Ca2Ir4LiSi3 (P-4m2) / vdW-DF3-opt2 (remark: doubtful: it includes the strain energy of another functional's geometry) / heat of formation: -0.79 eV per atom
Pb2SeTe, 2D sheet / GW (G₀W₀@r2SCAN) / spectral absorptance of the suspended film at a wavelength of 589 nm: 7.133 % / spectral absorptance of the suspended film at a wavelength of 193 nm: 5.763 %
dinickel germanide (Ni2Ge) (P4/nmm), -1% biaxial strain in the (001) plane / PBEsol / strain energy: 2.195 meV per atom / ⟨σ∥⟩ (tension positive): -2.919 GPa
Ba4Bi3LiO12 (Im-3m), +2% uniaxial strain along [111] / MACE-MPA-0 (machine-learned potential) / average volume per atom: 16.2 Å³ per atom